{"compound": "In4GaP3Sb2", "space_group": "Imm2", "method": "hybrid DFT (HSE06)", "volume per atom [Å3/atom]": 28.0}
{"compound": "YZrCo2", "space_group": "P4/mmm", "method": "DFT (PBEsol)", "volume per atom [Å3/atom]": 16.7}